1. O vacancy near the monoclinic-HfO<sub>2</sub>(001)/amorphous-SiO<sub>2</sub> interface, 2.0 angstroms inside the SiO<sub>2</sub> (amorphous) from interface 1: HSE06 (remark: one site in one model; a nearby site is lower; a lower state of another sort isn't counted; this method missed its lab check) transition level above valence band of monoclinic HfO2 (+2/0) 4.15 eV